Relaxed structures from a DFT study of interstitial C in BiSbTe3 (P2/m)

They can include metastable forms and reference structures, such as a clean host or a free molecule. Learned potentials proposed many of the starting structures, and made any amorphous part.

A periodic cell (Bi10CSb10Te30, charge +2), relaxed in r2SCAN+rVV10 with forces of up to 0.14 eV/Å left:
51
Lattice="-7.5259 8.6777 0.0044 5.0161 4.3389 10.3884 2.5098 8.6777 -10.3928" pbc="T T T"
Sb 1.244 10.844 -8.412
Bi -2.448 13.033 -8.339
Te 0.111 12.998 -6.724
Te 0.253 8.667 -6.649
Te -3.898 15.338 -6.579
Te 3.557 10.545 -6.498
C 2.518 8.649 -5.883
Te -1.23 6.474 -3.775
Te -1.208 15.194 -3.792
Te 2.339 8.741 -3.68
Te -1.195 10.877 -3.741
Te -5.127 12.95 -3.724
Te 2.427 13.066 -3.715
Bi -2.529 13.004 -2.077
Bi 5.052 13.008 -2.064
Bi -2.398 17.383 -2.101
Sb 1.145 6.311 -2.007
Bi -2.453 8.685 -2.02
Sb -6.308 10.764 -2.025
Sb 1.252 15.212 -2.019
Sb 1.242 11.059 -1.904
Te 0.008 4.346 -0.057
Te -3.746 6.484 -0.03
Te 0.026 8.678 -0.004
Te -3.755 10.853 -0.021
Te 3.739 10.881 0.001
Te 0.003 13.046 -0.015
Te 3.728 15.215 0.032
Te -0.032 17.308 -0.014
Te -0.007 21.664 -0.028
Te 3.736 6.473 0.072
Bi 2.602 4.463 1.949
Bi -4.968 8.654 1.919
Sb -1.178 6.548 1.956
Bi 2.49 8.737 2.034
Sb -1.244 10.827 1.983
Sb 6.295 10.808 1.97
Bi 2.438 13.026 2.007
Sb -1.228 15.259 2.086
Te -2.413 8.655 3.646
Te 1.233 6.517 3.739
Te 5.105 8.698 3.714
Te -2.429 12.989 3.705
Te 1.203 10.876 3.765
Te 1.236 15.224 3.767
Te 3.803 6.482 6.567
Te -3.702 10.854 6.606
Te -0.107 8.694 6.652
Te -0.07 12.993 6.693
Bi 2.488 8.618 8.29
Sb -1.218 10.848 8.415

A periodic cell (Bi10CSb10Te30, charge +2, atomic moments summing to 1.1 μB), relaxed in r2SCAN+rVV10:
51
Lattice="-7.5259 8.6777 0.0044 5.0161 4.3389 10.3884 2.5098 8.6777 -10.3928" pbc="T T T"
Sb 1.251 10.799 -8.432
Bi -2.549 13.011 -8.344
Te 0.093 8.672 -6.687
Te 0.081 12.932 -6.716
Te 3.699 10.815 -6.636
Te -3.848 15.174 -6.624
C -0.821 17.363 -4.828
Te -1.194 15.506 -3.925
Te -1.206 19.262 -3.915
Te -1.215 6.511 -3.799
Te -1.278 10.861 -3.761
Te 2.39 8.72 -3.653
Te -5.144 13.034 -3.712
Te 2.371 13.043 -3.717
Sb -6.366 10.747 -2.091
Sb 1.291 15.277 -2.105
Sb 1.204 6.53 -2.006
Bi -2.508 8.63 -2.047
Sb 1.146 10.832 -1.999
Bi 4.917 13.016 -2.035
Bi -2.7 12.875 -1.94
Bi -2.631 17.384 -1.831
Te -3.772 10.87 -0.064
Te 0.001 4.33 0.016
Te -3.778 6.476 -0.029
Te 3.716 6.504 0.019
Te -0.041 8.679 -0.016
Te 3.701 10.887 0.035
Te 3.754 15.172 -0.046
Te -0.008 17.379 0.007
Te -0.032 13.038 0.058
Sb -1.244 6.283 1.891
Sb -1.174 11.084 1.928
Bi -5.156 8.61 2.039
Bi 2.416 8.679 2.047
Sb 6.213 10.838 1.965
Sb -1.244 15.271 1.982
Bi 2.494 4.346 2.096
Bi 2.484 13.073 2.101
Te -2.465 8.628 3.638
Te 5.069 8.709 3.679
Te -2.413 13.085 3.694
Te 1.166 6.477 3.751
Te 1.184 10.885 3.767
Te 1.176 15.228 3.797
Te 3.754 6.445 6.595
Te -0.025 8.699 6.655
Te -0.121 12.997 6.657
Sb -1.265 10.812 8.345
Bi 2.567 8.677 8.351
Te 4.997 4.34 10.319

A periodic cell (Bi10CSb10Te30, charge +4), relaxed in r2SCAN+rVV10 with forces of up to 0.14 eV/Å left:
51
Lattice="-7.5259 8.6777 0.0044 5.0161 4.3389 10.3884 2.5098 8.6777 -10.3928" pbc="T T T"
Sb 1.253 10.818 -8.382
Bi -2.518 13.032 -8.4
Te 0.078 8.664 -6.655
Te 0.033 13.02 -6.65
Te 3.696 10.768 -6.632
Te -3.838 15.21 -6.596
Te 2.737 13.495 -4.195
Te -1.228 6.437 -3.795
Te -1.182 10.898 -3.828
Te -5.122 12.916 -3.765
Te -1.25 15.246 -3.768
Te 2.177 8.594 -3.444
Bi -2.533 8.662 -2.194
Bi 5.156 13.123 -2.201
Bi -2.498 13.02 -2.111
Sb 1.302 15.395 -2.091
Sb 1.152 6.18 -1.967
C 1.07 9.565 -1.969
Sb -6.223 10.824 -1.967
Bi -2.465 17.335 -1.964
Sb 1.545 11.632 -1.905
Te 0.123 8.663 -0.354
Te 0.014 17.297 -0.06
Te -0.027 4.252 0.019
Te -3.724 6.538 -0.027
Te 3.75 6.491 0.022
Te -3.725 10.842 0.043
Te 3.737 10.92 0.011
Te -0.03 12.956 -0.01
Te 7.464 13.021 0.035
Te 3.72 15.178 -0.01
Bi 2.579 8.854 1.919
Bi 2.487 4.241 2.015
Bi -5.021 8.698 2.009
Sb -1.253 10.831 2.122
Sb 6.371 10.972 2.071
Bi 2.454 13.099 2.126
Sb -1.317 15.233 2.085
Sb -1.316 6.464 2.204
Te 5.048 8.645 3.692
Te -2.432 12.931 3.73
Te -2.488 8.639 3.784
Te 1.255 10.849 3.807
Te 1.208 15.263 3.812
Te 1.172 6.399 3.943
Te 3.931 6.571 6.601
Te -3.712 10.837 6.64
Te -0.104 13.011 6.643
Te -0.087 8.833 6.677
Bi 2.502 8.667 8.396
Sb -1.26 10.885 8.407

A periodic cell (Bi10CSb10Te30), relaxed in r2SCAN+rVV10:
51
Lattice="-7.5259 8.6777 0.0044 5.0161 4.3389 10.3884 2.5098 8.6777 -10.3928" pbc="T T T"
Bi -2.332 12.912 -8.471
Sb 1.489 10.161 -8.078
C 1.542 8.054 -7.346
Te 0.084 13.104 -6.72
Te -4.188 15.658 -6.616
Te -0.034 8.765 -5.998
Te 2.491 12.951 -3.81
Te -1.247 15.216 -3.8
Te -1.252 6.441 -3.719
Te 2.405 8.74 -3.659
Te -1.236 10.962 -3.743
Te -5.068 13.113 -3.682
Bi 5.087 12.964 -2.184
Sb 1.258 10.866 -2.051
Bi -2.443 17.342 -2.06
Bi -2.481 8.689 -2.042
Sb -6.265 10.872 -2.035
Bi -2.477 13.103 -1.977
Sb 1.286 15.144 -2.042
Sb 1.205 6.44 -1.919
Te 0.117 17.205 -0.231
Te 0.004 4.325 -0.03
Te -3.73 6.524 -0.022
Te 3.766 6.597 -0.012
Te 0.019 8.753 -0.023
Te -3.73 10.911 -0.024
Te 3.762 10.953 0.023
Te 0.052 13.076 0.061
Te 3.738 15.166 0.083
Sb 6.31 10.696 1.664
Bi -4.911 8.742 1.94
Sb -1.203 15.21 1.914
Bi 2.497 4.405 1.979
Sb -1.248 6.483 2.022
Bi 2.473 8.724 2.044
Sb -1.218 10.894 1.956
Bi 2.548 13.033 2.225
Te 5.13 8.797 3.604
Te -2.418 13.08 3.641
Te -2.404 8.691 3.653
Te 1.369 2.189 3.784
Te 1.217 6.515 3.757
Te 1.171 10.846 3.809
Te 1.21 15.274 3.759
Te 3.837 6.553 6.581
Te -0.057 8.643 6.649
Te -3.636 10.848 6.575
Te -0.056 13.068 6.667
Sb -1.199 10.826 8.347
Bi 2.51 8.63 8.364
Te -2.398 13.011 10.186

A periodic cell (Bi10CSb10Te30, charge +1, atomic moments summing to 0.6 μB), relaxed in r2SCAN+rVV10 with forces of up to 0.27 eV/Å left:
51
Lattice="-7.5259 8.6777 0.0044 5.0161 4.3389 10.3884 2.5098 8.6777 -10.3928" pbc="T T T"
Sb 1.229 10.839 -8.39
Bi -2.505 13.08 -8.288
Te 0.093 13.002 -6.713
Te 0.293 8.668 -6.601
Te -3.9 15.364 -6.557
Te 3.574 10.566 -6.508
C 2.552 8.702 -5.834
Te -1.23 6.463 -3.785
Te -1.214 10.857 -3.771
Te -1.22 15.2 -3.809
Te 2.375 8.754 -3.654
Te -5.128 12.947 -3.708
Te 2.408 13.062 -3.731
Bi -2.474 13.009 -2.079
Bi -2.388 17.399 -2.107
Sb 1.143 6.295 -2
Bi -2.463 8.669 -2.04
Sb -6.303 10.764 -2.018
Bi 5.002 13.04 -2.043
Sb 1.255 15.198 -1.995
Sb 1.227 11.054 -1.922
Te 0.004 4.334 -0.066
Te -3.75 6.474 -0.036
Te 0.013 8.678 -0.013
Te -3.764 10.846 -0.038
Te 3.723 10.872 -0.02
Te -0.005 13.038 -0.022
Te 3.724 15.189 -0.032
Te -0.02 17.307 -0.014
Te -0.019 21.665 -0.026
Te 3.731 6.466 0.058
Bi 2.606 4.459 1.936
Bi -4.978 8.657 1.909
Sb -1.199 6.548 1.956
Bi 2.501 8.738 2.015
Sb -1.224 10.837 1.964
Sb 6.307 10.818 1.991
Bi 2.539 13.036 2.082
Sb -1.205 15.241 2.066
Te -2.414 8.654 3.637
Te 1.232 6.514 3.727
Te 5.114 8.688 3.705
Te -2.424 12.985 3.691
Te 1.212 10.877 3.759
Te 1.226 15.226 3.778
Te 3.796 6.473 6.571
Te -3.703 10.854 6.598
Te -0.114 8.681 6.663
Te -0.089 12.983 6.681
Bi 2.478 8.61 8.305
Sb -1.241 10.842 8.4

A periodic cell (Bi10CSb10Te30, charge +3, atomic moments summing to 0.6 μB), relaxed in r2SCAN+rVV10 with forces of up to 0.21 eV/Å left:
51
Lattice="-7.5259 8.6777 0.0044 5.0161 4.3389 10.3884 2.5098 8.6777 -10.3928" pbc="T T T"
Sb 1.276 10.862 -8.407
Bi -2.387 12.933 -8.449
Te 0.121 12.996 -6.731
Te 0.274 8.689 -6.646
Te 3.583 10.541 -6.493
Te -3.944 15.434 -6.515
C 2.529 8.648 -5.901
Te -1.227 6.473 -3.794
Te -1.2 15.197 -3.779
Te 2.372 8.709 -3.694
Te -1.199 10.894 -3.743
Te -5.136 12.949 -3.726
Te 2.402 13.093 -3.697
Bi -2.554 13.011 -2.064
Bi 5.08 12.968 -2.102
Bi -2.385 17.394 -2.095
Sb 1.141 6.313 -2.01
Bi -2.456 8.677 -2.043
Sb -6.307 10.771 -2.027
Sb 1.242 15.218 -2.034
Sb 1.181 11.046 -1.908
Te 0.007 4.363 -0.058
Te -3.743 6.494 -0.03
Te 0.019 8.683 -0.01
Te -3.756 10.845 -0.013
Te 3.757 10.881 0.022
Te -0.001 13.02 -0.023
Te -0.039 17.35 0.015
Te -0.017 21.663 -0.027
Te 3.737 6.492 0.067
Te 3.751 15.196 0.074
Bi 2.616 4.47 1.926
Bi -4.95 8.652 1.902
Sb 6.251 10.815 1.921
Sb -1.167 6.551 1.988
Bi 2.469 8.722 2.044
Sb -1.247 10.822 1.991
Bi 2.415 12.991 2.032
Sb -1.246 15.26 2.126
Te -2.426 8.655 3.653
Te 5.091 8.695 3.709
Te -2.431 12.991 3.708
Te 1.231 6.504 3.758
Te 1.188 10.857 3.78
Te 1.238 15.221 3.768
Te 3.806 6.479 6.565
Te -3.687 10.847 6.587
Te -0.112 8.697 6.664
Te -0.074 13.003 6.687
Bi 2.502 8.622 8.268
Sb -1.205 10.864 8.43

A periodic cell (Bi10CSb10Te30, charge -2), relaxed in r2SCAN+rVV10:
51
Lattice="-7.5259 8.6777 0.0044 5.0161 4.3389 10.3884 2.5098 8.6777 -10.3928" pbc="T T T"
C 2.436 8.708 -8.976
Sb 1.412 10.561 -8.299
Bi -2.446 13.019 -8.333
Te 0.021 13.102 -6.606
Te 0.024 8.67 -6.49
Te 3.751 10.937 -6.469
Te -3.714 15.151 -6.503
Te -1.215 6.472 -3.707
Te -1.235 10.845 -3.695
Te 2.246 12.994 -3.707
Te -5.03 13.21 -3.739
Te -1.171 15.228 -3.663
Te 2.428 8.719 -3.621
Bi 4.924 12.979 -2.185
Sb -6.205 10.988 -2.08
Bi -2.522 8.657 -1.991
Bi -2.51 13.011 -1.981
Bi -2.465 17.354 -1.984
Sb 1.238 6.509 -1.926
Sb 1.231 10.85 -1.88
Sb 1.25 15.159 -1.906
Te 0.032 4.253 -0.015
Te -3.822 6.508 0.015
Te 3.765 6.524 0.043
Te -0.006 8.667 0.028
Te -3.796 10.837 -0.004
Te 0.009 13.024 0.038
Te 3.824 15.115 0.036
Te 0.03 17.416 0.003
Te 3.804 10.912 0.05
Bi 2.478 4.351 2.04
Sb -1.274 10.795 2.045
Sb -1.314 6.483 2.126
Bi -5.322 8.723 2.111
Bi 2.55 8.711 2.074
Sb 6.46 11.194 2.113
Bi 2.476 13.015 2.057
Sb -1.259 15.284 2.099
Te 1.192 6.482 3.746
Te -2.38 8.67 3.731
Te -2.421 13.001 3.695
Te 5.054 8.593 3.774
Te 1.2 10.844 3.791
Te 1.211 15.211 3.811
Te 3.789 6.526 6.611
Te 0.003 8.5 6.646
Te -3.7 10.772 6.583
Te -0.055 13.009 6.671
Sb -1.189 10.66 8.309
Bi 2.499 8.633 8.412
Te -2.433 13.005 9.702

A periodic cell (Bi10CSb10Te30, charge -1, atomic moments summing to 0.6 μB), relaxed in r2SCAN+rVV10:
51
Lattice="-7.5259 8.6777 0.0044 5.0161 4.3389 10.3884 2.5098 8.6777 -10.3928" pbc="T T T"
C 2.43 8.726 -8.981
Sb 1.418 10.594 -8.29
Bi -2.469 13.016 -8.319
Te 0.032 13.086 -6.597
Te 0.029 8.686 -6.482
Te 3.756 10.926 -6.473
Te -3.72 15.164 -6.505
Te -1.207 6.477 -3.716
Te -1.238 10.854 -3.707
Te 2.241 13.001 -3.742
Te -5.028 13.199 -3.738
Te -1.173 15.216 -3.675
Te 2.432 8.709 -3.623
Bi 4.892 12.98 -2.198
Sb -6.202 10.965 -2.092
Bi -2.51 8.656 -2.017
Bi -2.51 13.008 -1.978
Bi -2.473 17.355 -1.986
Sb 1.245 6.505 -1.937
Sb 1.228 10.849 -1.89
Sb 1.251 15.16 -1.906
Te 0.034 4.231 -0.007
Te -3.821 6.504 0.013
Te 3.769 6.526 0.043
Te -0.009 8.671 0.019
Te -3.803 10.842 0.004
Te 3.803 10.908 0.036
Te 0.017 13.017 0.041
Te 3.827 15.118 0.04
Te 0.037 17.411 -0.004
Sb -1.274 10.798 2.048
Bi 2.491 4.361 2.051
Sb -1.316 6.49 2.13
Bi -5.292 8.731 2.106
Bi 2.549 8.715 2.072
Sb 6.45 11.208 2.125
Bi 2.473 13.014 2.074
Sb -1.266 15.274 2.109
Te -2.406 8.666 3.74
Te -2.421 12.995 3.714
Te 1.191 6.501 3.758
Te 5.057 8.593 3.777
Te 1.198 10.836 3.797
Te 1.209 15.2 3.823
Te 3.788 6.522 6.606
Te -3.699 10.785 6.591
Te 0.005 8.51 6.653
Te -0.054 12.999 6.651
Sb -1.177 10.653 8.307
Bi 2.522 8.64 8.419
Te -2.451 12.989 9.712

A periodic cell (Bi10CSb10Te30, charge +4), relaxed in r2SCAN+rVV10 with forces of up to 0.15 eV/Å left:
51
Lattice="-7.5259 8.6777 0.0044 5.0161 4.3389 10.3884 2.5098 8.6777 -10.3928" pbc="T T T"
Sb 1.33 11.012 -8.36
Bi -2.522 12.998 -8.265
Sb 1.815 7.224 -8.076
Te 0.098 13.046 -6.665
Te 0.057 8.799 -6.567
Te 3.711 10.882 -6.598
Te -3.471 15.199 -6.284
Te -1.282 15.113 -3.886
Te -1.22 6.46 -3.789
Te -1.22 10.791 -3.766
Te 2.396 8.653 -3.724
Te -5.139 12.969 -3.711
Te 2.434 13.103 -3.715
Sb 1.143 10.756 -2.095
Bi 5.08 13.009 -2.063
Bi -2.511 17.284 -2.141
Sb 1.203 6.486 -2.02
Bi -2.556 8.587 -2.02
Sb -6.272 10.876 -2.034
Bi -2.525 13.036 -2.018
Sb 1.379 15.165 -2.043
Te -0.023 8.693 -0.056
Te 0.026 0.055 0.032
Te -0.006 4.328 0.029
Te -3.803 6.497 0.045
Te -3.769 10.82 0.015
Te 0.014 13.009 0.006
Te -3.778 15.139 -0.048
Te 3.686 15.189 -0.011
Te 4.078 10.677 0.23
Te -0.273 17.5 0.253
C 5.719 9.864 1.466
Sb -1.271 14.998 1.905
Bi 2.511 4.365 2.038
Sb -1.254 6.527 2.006
Bi 2.311 8.627 2.036
Sb -1.227 10.882 2.016
Bi -4.823 8.78 2.083
Bi 2.486 13.012 2.079
Te 5.135 8.785 3.298
Te -2.445 12.973 3.727
Te 1.189 6.473 3.795
Te -2.338 8.687 3.752
Te 1.185 10.823 3.779
Te 1.165 15.119 3.761
Te 3.812 6.527 6.611
Te -3.736 10.847 6.595
Te -0.052 8.707 6.685
Te -0.106 13.003 6.678
Sb -1.26 10.848 8.325
Bi 2.547 8.682 8.379

A periodic cell (Bi10CSb10Te30, charge +3, atomic moments summing to 0.6 μB), relaxed in r2SCAN+rVV10:
51
Lattice="-7.5259 8.6777 0.0044 5.0161 4.3389 10.3884 2.5098 8.6777 -10.3928" pbc="T T T"
Te 2.461 8.724 -10.373
Sb 1.248 10.874 -8.286
Bi -2.52 13.084 -8.349
Te 0.086 8.68 -6.68
Te 3.725 10.851 -6.595
Te 0.079 13.043 -6.642
Te -3.831 15.211 -6.611
Te -1.156 6.528 -3.773
Te -1.23 10.814 -3.798
Te -1.236 15.158 -3.771
Te 2.434 8.685 -3.733
Te -5.172 13.044 -3.693
Te 2.363 12.972 -3.693
Bi -2.469 8.63 -2.051
Bi -2.562 12.918 -2.135
Sb 1.291 6.585 -1.991
Sb 1.235 10.76 -2.006
Bi 4.938 13.008 -2.024
Bi -2.51 17.358 -2.028
Sb -6.475 11.059 -1.889
Sb 1.068 14.942 -1.932
Te -0.009 4.326 -0.085
Te 0.016 13.021 -0.093
Te -3.752 6.531 0.028
Te -0.005 8.652 -0.011
Te -3.78 10.849 -0.014
Te 3.731 10.835 0.009
Te -3.749 15.174 0.036
Te -0.02 17.334 0.021
Te 3.76 15.206 0.052
Bi 2.547 8.492 1.946
Bi 2.486 4.324 2.04
Bi -5.136 8.675 2.016
Sb -1.423 10.81 1.993
Sb 6.247 10.838 1.985
Bi 2.593 13.219 1.985
Sb -1.286 6.576 2.127
Sb -1.215 15.215 2.065
Te 5.109 8.64 3.679
Te -2.477 8.693 3.729
Te 1.163 10.844 3.695
Te -2.45 12.97 3.71
Te 1.223 6.471 3.801
Te 1.239 15.243 3.792
C 0.318 10.86 5.61
Te -0.072 9.034 6.544
Te -0.034 12.697 6.53
Te 3.755 6.551 6.649
Te -3.72 10.874 6.71
Bi 2.489 8.78 8.283
Sb -1.397 10.883 8.633

A periodic cell (Bi10CSb10Te30, charge +2), relaxed in r2SCAN+rVV10 with forces of up to 0.20 eV/Å left:
51
Lattice="-7.5259 8.6777 0.0044 5.0161 4.3389 10.3884 2.5098 8.6777 -10.3928" pbc="T T T"
Te 2.457 8.737 -10.356
Sb 1.317 10.897 -8.171
Bi -2.505 13.092 -8.184
Te 0.084 8.648 -6.642
Te 3.759 10.831 -6.552
Te 0.143 13.074 -6.569
Te -3.809 15.275 -6.573
Te 2.555 12.602 -4.081
Te -1.161 6.534 -3.784
Te -1.203 10.806 -3.784
Te -1.333 15.169 -3.802
Te 2.507 8.546 -3.699
Te -5.129 12.994 -3.701
Sb 1.022 14.538 -2.3
Bi 4.964 12.981 -2.163
Sb 1.283 10.688 -2.134
Sb 1.262 6.448 -1.956
Bi -2.479 8.641 -2.003
Sb -6.274 10.837 -1.99
Bi -2.585 12.911 -2.029
Bi -2.453 17.359 -1.955
C 1.761 16.307 -1.245
Te 0.001 12.975 -0.066
Te 3.511 15.419 -0.119
Te 0.039 8.664 -0.009
Te -3.763 10.845 -0.002
Te 3.806 10.863 -0.011
Te -3.722 15.156 0.015
Te 0.208 17.426 0.043
Te 0.026 4.316 0.06
Te -3.723 6.53 0.073
Sb -1.191 6.552 2.048
Bi -5.033 8.658 2.004
Bi 2.534 8.691 2.026
Sb -1.234 10.811 1.999
Sb 6.295 10.869 1.992
Bi 2.493 13.034 2.05
Sb -1.204 15.175 2.028
Bi 2.536 4.386 2.078
Te 5.143 8.64 3.68
Te -2.387 8.726 3.712
Te -2.375 13.005 3.706
Te 1.247 6.57 3.819
Te 1.222 10.838 3.767
Te 1.229 15.157 3.811
Te 3.832 6.515 6.609
Te -3.637 10.865 6.719
Te -0.069 13.024 6.73
Te -0.155 8.586 7.181
Bi 2.696 8.714 8.364
Sb -1.259 11.049 8.608

A periodic cell (Bi10CSb10Te30, charge +2, atomic moments summing to 1.2 μB), relaxed in r2SCAN+rVV10 with forces of up to 0.25 eV/Å left:
51
Lattice="-7.5259 8.6777 0.0044 5.0161 4.3389 10.3884 2.5098 8.6777 -10.3928" pbc="T T T"
Te 2.488 8.724 -10.353
Bi -2.494 13.053 -8.263
Sb 1.332 10.862 -8.234
Te 0.145 8.6 -6.696
Te 3.738 10.881 -6.592
Te 0.131 13.045 -6.614
Te -3.821 15.212 -6.6
Te 2.548 12.861 -3.924
Te -1.432 15.2 -3.948
Te -1.151 6.565 -3.771
Te -1.185 10.826 -3.772
Te 2.466 8.64 -3.678
Te -5.14 13.018 -3.672
Sb 0.799 14.409 -2.269
Bi 5.043 13.024 -2.079
Bi -2.478 8.674 -2.011
Sb 1.257 10.696 -2.018
Bi -2.607 12.944 -2.046
Bi -2.453 17.378 -2.026
Sb 1.267 6.496 -1.922
Sb -6.264 10.843 -1.929
C 1.837 16.177 -1.487
Te 3.507 15.336 -0.222
Te 0.248 17.251 -0.133
Te 0.04 8.71 0.002
Te -3.741 10.87 0.033
Te 3.803 10.855 -0.024
Te -3.705 15.197 0.015
Te 0.043 4.343 0.064
Te -3.714 6.545 0.081
Te -0.075 12.884 0.156
Sb 6.294 10.752 1.928
Bi -4.992 8.65 2.036
Bi 2.518 8.69 2.035
Bi 2.539 4.408 2.052
Sb -1.217 6.538 2.103
Sb -1.228 10.858 2.113
Bi 2.493 13.009 2.078
Sb -1.211 15.165 2.071
Te 5.129 8.673 3.697
Te 1.256 6.573 3.824
Te -2.432 8.634 3.795
Te 1.244 10.841 3.827
Te -2.392 13.035 3.759
Te 1.255 15.17 3.815
Te 3.862 6.547 6.636
Te -3.636 10.885 6.683
Te -0.053 13.057 6.73
Te -0.091 8.616 7.087
Bi 2.707 8.738 8.359
Sb -1.233 11.013 8.542

A periodic cell (Bi10CSb10Te30, charge +1, atomic moments summing to 0.6 μB), relaxed in r2SCAN+rVV10 with forces of up to 0.22 eV/Å left:
51
Lattice="-7.5259 8.6777 0.0044 5.0161 4.3389 10.3884 2.5098 8.6777 -10.3928" pbc="T T T"
Te 2.369 8.949 -10.16
Sb 1.223 10.907 -8.384
Bi -2.472 13.083 -8.294
Te 0.085 8.599 -6.689
Te 3.689 10.926 -6.637
Te 0.004 13.183 -6.583
Te -3.814 15.223 -6.596
Te 2.446 12.818 -3.796
Te -1.236 15.148 -3.786
Te -1.227 6.502 -3.72
Te 2.399 8.654 -3.687
Te -1.21 10.846 -3.747
Te -5.122 13.08 -3.665
Sb 1.217 14.815 -2.097
Bi -2.439 17.35 -2.087
Sb 1.249 6.529 -1.977
Bi -2.504 8.666 -2.001
Sb 1.212 10.741 -1.97
Bi -2.523 13.008 -2.003
Bi 4.944 13.031 -2.016
Sb -6.279 10.947 -1.922
Te 0.314 17.364 -0.482
Te -3.819 6.591 0.033
Te -0.033 8.709 0.042
Te 3.776 10.836 0.002
Te -3.779 10.888 0.036
Te -0.027 12.993 0.017
Te -3.722 15.248 -0.019
Te 3.718 15.188 0.014
Te -0.044 4.378 0.069
Bi 2.461 4.408 2.038
Sb -1.245 10.849 2.013
Bi 2.498 13.007 2.01
Sb -1.359 6.585 2.08
Bi -5.065 8.735 2.053
Bi 2.471 8.709 2.061
Sb 6.27 10.901 2.054
Sb -1.219 15.212 2.053
Te 5.089 8.678 3.724
Te -2.39 13.155 3.672
Te 1.157 6.554 3.79
Te -2.464 8.781 3.754
Te 1.183 10.856 3.785
Te 1.266 15.198 3.778
Te -3.753 10.941 6.558
Te -0.023 13.165 6.617
Te 3.825 6.546 6.697
Te -0.074 8.345 6.713
C -0.914 9.39 8.333
Bi 2.537 8.658 8.401
Sb -1.5 11.417 8.372

A periodic cell (Bi10CSb10Te30, charge +1, atomic moments summing to 0.6 μB), relaxed in r2SCAN+rVV10 with forces of up to 0.18 eV/Å left:
51
Lattice="-7.5259 8.6777 0.0044 5.0161 4.3389 10.3884 2.5098 8.6777 -10.3928" pbc="T T T"
Te 2.477 8.706 -10.35
Sb 1.281 10.841 -8.373
Bi -2.495 13.051 -8.35
Te 0.095 8.646 -6.707
Te 0.096 13.007 -6.669
Te 3.722 10.84 -6.604
Te -3.809 15.192 -6.623
Te -1.148 6.495 -3.774
Te -1.217 10.784 -3.812
Te -1.223 15.152 -3.805
Te 2.43 8.639 -3.701
Te -5.143 12.939 -3.71
Te 2.388 12.953 -3.694
Bi -2.511 8.632 -2.076
Sb -6.296 10.801 -2.103
Bi -2.551 12.913 -2.12
Sb 1.267 6.475 -1.958
Sb 1.237 10.742 -2.013
Bi 5.001 12.975 -2.014
Sb 1.116 14.959 -1.993
Bi -2.491 17.322 -2.032
Te 0.029 13.052 -0.112
Te -0.006 4.327 0.027
Te -3.754 6.505 0.008
Te 0.012 8.618 -0.024
Te -3.763 10.841 -0.041
Te 3.745 10.805 0
Te -3.742 15.135 -0.006
Te 3.768 15.176 0.034
Te 0.003 17.321 0.002
Sb -1.205 6.401 1.94
Bi 2.525 8.482 1.944
Sb 6.276 10.827 1.946
Bi 2.499 4.298 2.033
Sb -1.345 10.753 1.979
Bi 2.586 13.149 1.976
Bi -5.048 8.664 2.051
Sb -1.215 15.206 2.058
Te 5.094 8.636 3.679
Te -2.413 8.68 3.679
Te 1.215 10.766 3.687
Te -2.403 12.957 3.685
Te 1.204 6.446 3.763
Te 1.237 15.195 3.777
C 0.39 10.858 5.63
Te 3.793 6.468 6.609
Te -0.033 9.002 6.573
Te -0.056 12.809 6.561
Te -3.712 10.841 6.683
Bi 2.58 8.709 8.305
Sb -1.335 10.862 8.55

A periodic cell (Bi10CSb10Te30, charge -1, atomic moments summing to 0.7 μB), relaxed in r2SCAN+rVV10 with forces of up to 0.12 eV/Å left:
51
Lattice="-7.5259 8.6777 0.0044 5.0161 4.3389 10.3884 2.5098 8.6777 -10.3928" pbc="T T T"
Sb 1.175 10.817 -8.362
Bi -2.521 12.975 -8.295
Te 0.09 12.974 -6.794
Te 0.037 8.594 -6.684
Te 3.662 10.8 -6.633
Te -3.755 15.198 -6.584
Te -1.352 19.442 -3.86
Te -1.254 6.366 -3.831
Te 2.496 13.218 -3.845
Te -1.247 15.155 -3.799
Te -1.184 10.786 -3.668
Te -5.059 12.908 -3.739
Te 2.253 8.658 -3.578
Sb -6.206 10.75 -2.193
Sb 1.328 11.024 -2.133
Bi 5.033 12.985 -2.056
Bi -2.552 12.957 -2.042
Sb 1.198 15.171 -2.04
Bi -2.567 17.299 -2.018
Bi -2.375 8.426 -1.905
Sb 0.901 6.505 -1.799
C -0.542 7.663 -0.518
Te -0.044 4.095 -0.089
Te -3.975 6.38 -0.113
Te -0.012 21.623 -0.053
Te -3.707 10.775 -0.029
Te 3.857 10.874 0.001
Te -0.002 13.108 -0.005
Te 3.713 15.137 -0.007
Te -0.058 17.311 0
Te 3.672 6.529 0.058
Te 0.373 9.409 0.207
Sb -1.244 6.486 1.28
Bi 2.477 4.317 2.018
Bi -5.046 8.675 2.022
Sb 6.317 10.863 1.969
Bi 2.448 13.014 2.039
Sb -1.276 15.223 2.015
Sb -1.342 10.969 2.127
Bi 2.633 8.716 2.183
Te 1.043 6.527 3.481
Te -2.347 8.571 3.451
Te 5.266 8.679 3.802
Te 1.163 10.871 3.831
Te -2.582 13.122 3.809
Te 1.187 15.129 3.79
Te 3.82 6.449 6.548
Te -0.143 8.656 6.589
Te -0.112 12.891 6.602
Bi 2.436 8.532 8.246
Sb -1.368 10.821 8.238
